Computed values

Sc4Ir2In (R-3m)
functional: HISS
density of electronic states g(E) within roughly 0.4 eV on either side of the Fermi level: 0.355 states/eV per atom

α-Ga2O3 (R-3c), Hf substituting for Ga, 25% Hf
functional: N12
theoretical max. energy gap near E_F: 2.399 eV
theoretical energy gap between occupied and unoccupied states: 0.000 eV
expt.: undoped Ga2O3 (α, corundum, R-3c): band gap 5.1 eV

Y2Cr2CoAl (C2/m)
functional: DFT (PBEsol)
crystal density: 6.206 g/cm^3
average nearest-neighbour interatomic distance: 2.641 angstrom
cell parameter a: 9.169 angstrom
b-axis length: 4.840 angstrom
lattice parameter c: 5.388 angstrom
β angle of the conventional unit cell: 124.6 deg

Hf4TiN5 (I4/m), (001) surface, 6.7 Å film
functional: hybrid DFT (HSE06)
remark: doubtful: it includes the strain energy of another functional's geometry
surface energy σ: 1.49 J/m2

In2SnMoO8 (Cmmm), neutral In vacancy, 24-atom cell
functional: DFT (r2SCAN)
average outward relaxation of the first-neighbor shell around the defect: 0.124 angstrom
max. displacement of host atoms: 0.646 angstrom

BaAu3Si(1 0 0) slab (I4mm), slab thickness = 4.7 Å
functional: DFT (r2SCAN)
density of electronic states g(E) within roughly 0.2 eV on either side of the Fermi level: 0.591 states/eV per atom

Cs2LuAgF6(1 1 0) slab (Fm-3m), slab thickness = 9.7 Å
functional: DFT (PBEsol)
conduction band minimum below the vacuum level: 3.38 eV

CrPdAs(0 0 1) slab (Pnma), slab thickness = 3.8 Å
functional: DFT (r2SCAN)
work function: 4.36 eV

WCr2 (P63/mmc)
functional: PET-OMat-S (machine-learned potential)
bulk elastic modulus: 240 GPa

InGa5Sb3As3 (Pmm2)
functional: DFT (r2SCAN)
formation enthalpy: -0.29 eV/atom

Ni8Ge (I4/mmm), neutral hydrogen in an interstitial position, 27-atom supercell, Ge-rich conditions
functional: r2SCAN+rVV10
remark: doubtful: it includes the strain energy of another functional's geometry
formation energy: -0.01 eV

ordered SnS0.75Se0.25Te (Cm), neutral selenium vacancy, 48 atoms/cell
functional: hybrid DFT (HSE06)
density of electronic states g(E) within roughly 0.4 eV on either side of the Fermi level: 0.189 states/eV per atom